DFT results

| crystal | symmetry | system | theory | remark | emission width at 0 K (electron capture at charge +5) [eV] |
|---|---|---|---|---|---|
| monoclinic HfO2 | P21/c | interstitial Ir, net spin 2 μB at charge +5 and 1 μB at charge +4 | HISS | an unsure charge correction; such values missed their lab check | 0.52 |